DFT results

| compound | space group | case | theory | remark | result | lab value |
|---|---|---|---|---|---|---|
| Sr₂Cu₄AsSb₃ | P4̄m2 | neutral antisite Sb on the Cu sublattice (Sb_Cu) (site 2 of 3), 30-atom supercell, referenced to the pure elements | SevenNet-l3i5 (machine-learned potential) | - | formation energy 1.3 eV | - |
| CaAg3In | I4mm | - | PET-OMAD-S (machine-learned potential) | - | volume 22 Å³/atom | - |
| Ca₂AgAu₃Si₂S₈ | P2 | - | r2SCAN | - | density 4.918 g/cm³; mean distance to the nearest neighbour 2.280 Å; lattice constant a 6.319 Å; lattice constant b 6.932 Å; lattice constant c 8.418 Å; β of the conventional cell 91.74 ° | - |
| Ta₂C | Pnma | - | r2SCAN | - | formation energy -0.7 eV/atom | Ta2C (P-3m1): formation enthalpy -208.4 kJ/mol (298.15 K) |
| CuO₂ | R3̄m | - | rev-vdW-DF2 | - | density of states within about 0.2 eV of the Fermi level 0.927 states/eV per atom; mean Fermi velocity 2.197 10⁵ m/s | - |
| Cu₂ZnSiSe₄ | Pmn2₁ | Sb substitutional on Cu (Sb_Cu), substituted fraction x = 1/8 | r2SCAN | - | lattice constant a 7.749 Å; lattice constant b 6.934 Å; lattice constant c 6.556 Å; change in volume per atom 4.201 % | - |
| Bi₃SbV₄O₁₆ | P2 | - | PBEsol | doubtful: two programs disagree under PBEsol | mean electron effective mass 1.43 m_e | - |
| BaPdS₂ | Cmcm | - | HSE06 | - | calculated smallest direct gap 1.493 eV | - |